Computed values

* atomic boron on Mo(111), 1.9 B atoms/nm², most stable site: rev-vdW-DF2 vibrational wavenumber of B in the frozen host (lowest of its three modes) 114 cm^-1, middle of the three vibrational frequencies of B (host atoms fixed) 125 cm^-1, highest of the three B normal-mode frequencies in a rigid host 530 cm^-1